Simulation summary

Compound	Space group	Method	Remark	Result
AsTeSe<sub>2</sub>	P1	the RPA on formation and cohesion (on r2SCAN's orbitals)	from grey As	formation energy by the RPA -0.03 eV per atom
Sr-Rh-Pb compound Sr<sub>3</sub>Rh<sub>4</sub>Pb<sub>13</sub>	Pm-3n	DFT-r2SCAN	-	shear modulus 25 GPa; Young's modulus 67 GPa
MgZnSi<sub>2</sub>P<sub>4</sub>	I-4	DFT-r2SCAN	-	volume 19.9 Å³ per atom
ScAlO<sub>3</sub> perovskite	Pnma	DFT-r2SCAN	-	formation energy -3.57 eV per atom